Calculated properties

With rev-vdW-DF2, we obtain for cyclic CCCH$_2$CH$_2$CCH(O)CH$_2$CH$_2$ adsorbed on the Ir(100) surface a shortest bond from adsorbate O to surface Ir of 2.08 Å, a shortest bond from adsorbate C to surface Ir of 2.05 Å, a O-C bond length within the adsorbate of 1.44 Å and a longest C-C bond length within the adsorbate of 1.57 Å.